Simulation summary

compound & space group & system & method & specific surface energy [J/m²] \\
\hline
Ba3Y4O9 & R32 & (01-15) surface & r2SCAN & 1.0 \\
Cs2HfTe3O12 & R-3m & (01-12) surface & r2SCAN & 1.1 \\
(110)-oriented half-Heusler VFeSb surface & - & - & r2SCAN & 1.5 \\
EuRuSi2 & P21/m & (100) surface & r2SCAN & 1.4 \\
(113)-oriented Mn$_6$GeSi surface & No. 123 & - & r2SCAN & 1.8 \\
(100)-oriented Y$_2$Zn$_5$Si surface & No. 63 & - & r2SCAN & 1.5 \\
(102)-oriented TiCuSiAs surface & No. 129 & - & r2SCAN & 1.3 \\
PrRh2Ge2 & I4/mmm, no. 139 & (001) facet & r2SCAN & 1.2 \\
(110)-oriented ZrCuSiAs surface & No. 129 & - & r2SCAN & 1.5 \\
(113)-oriented CaCu$_6$Ge$_2$ surface & No. 123 & - & r2SCAN & 1.2 \\
(010)-oriented Li$_2$Cu$_3$ surface & No. 2 & - & r2SCAN & 1.0 \\
(130)-oriented SrMg$_5$Sn$_2$ surface & No. 71 & - & r2SCAN & 0.7 \\
(0001)-oriented Mn$_3$FeSi$_4$ surface & No. 146 & - & r2SCAN & 2.1 \\
(101)-oriented In$_3$AsP$_2$ surface & No. 9 & - & r²SCAN+rVV10 & 0.8 \\
(601)-oriented Fe$_8$Co$_2$Ga surface & No. 12 & - & r2SCAN & 2.4 \\
TlLaF4 & P4/mmm & (001) surface & r2SCAN & 0.1 \\
(010)-oriented Zn$_3$SeS$_2$ surface & No. 9 & - & r2SCAN & 0.5 \\
(102)-oriented Ca$_5$Hg$_3$ surface & No. 140 & - & r2SCAN & 0.6 \\
MgO2 & Pa-3 & (100) surface & r2SCAN & 1.0 \\
(0001)-oriented ilmenite-type LiNbO$_3$ surface & - & - & r2SCAN & 0.3 \\
BaIrGa6 & P4/mmm & (201) surface & r2SCAN & 0.9 \\
(11-2)-oriented BaSnS$_3$ surface & No. 14 & - & r²SCAN+rVV10 & 0.4 \\
(100)-oriented TiIrGe surface & No. 62 & - & r2SCAN & 1.8 \\
zinc-blende GaBi & F-43m & (100) surface & r²SCAN+rVV10 & 0.6 \\